DFT results

rev-vdW-DF2 predicts that the band of the rock of NH2 bonded to N (mixed with the bend of NH bonded to Mo and N; one mode per cell) at the reacting site after the step O-MoCl4* + N2H4 → O-MoCl3(NHNH2)* + HCl (earlier: MoCl5 binds at O-H and loses Cl as HCl) on α-cristobalite SiO2(101) with 4.9 single silanols per nm² (1.6 nm² cell) (remark: not checked against measurements; the product may have lower forms) has an infrared intensity per cell for polarization perpendicular to the surface of 0.2 km/mol.